Simulation summary

r²SCAN + SOC run on Y2ZrCo2 (P4/mbm) finished: μ_orb of Zr (spins ∥ c) = -0.020 μ_B, zirconium orbital moment m_orb for S ∥ a = -0.017 μ_B